According to HSE, BaSrGa2F10 in No. 44 has a formation energy of -3.24 eV/atom. At the GGA-PBEsol level, Sc3IrRhPb in No. 139 shows a formation energy of -0.80 eV/atom.